DFT results

Task: estimate the HISS result for a V_S carrying 2 extra F atoms near the amorphous HfO2/single-layer MoS2 interface (1.5 Å inside the MoS2 monolayer, measured from interface 1) (remark: one site in one model; the defect moves or rebonds away from this site; includes a wider rearrangement of the stack; involves a charge at which the stack's own anions bond to each other; the same calculation in HSE06 missed its lab check).
Answer: Et − EV (+2/0, ML MoS2) 0.29 eV

Task: estimate the HISS result for the sulfur-vacancy–hydrogen complex near the interface of amorphous-SiO2-capped monolayer MoS2 (1.5 Å inside the MoS2 monolayer, measured from interface 1) (remark: one site in one model; one charge is only metastable; the same calculation in HSE06 missed its lab check).
Answer: Et − EV (-1/-2, ML MoS2) 2.66 eV